Calculations on the (110) surface plane of bcc iron [Im-3m, cubic] (9.9 Å film) with PBE (remark: doubtful: it includes the strain energy of another functional's geometry) yield an E_surf of 2.48 J m⁻². In the lab, Fe (bcc, Im-3m) shows a mean surface energy of 2.1 J/m².